Computed values

We ran hybrid DFT (HSE06) on a H interstitial defect (Hᵢ) in cubic diamond (C) (charge 0, spin 1/2, about D3d symmetry, nucleus: C with 4 C at 1.52 to 1.55 Å, 2.29 Å from the atom with the most spin, mean of 6 alike) and found that its isotropic ¹³C hyperfine coupling a is 19.5 MHz, its axial ¹³C hyperfine coupling b (A∥ = a + 2b) is 1.72 MHz, its net spin on the atom (in its Voronoi cell) is 0.016 electrons, its net s spin on the atom (in its PAW sphere) is 0.003 electrons and its net p spin on the atom (in its PAW sphere) is 0.007 electrons.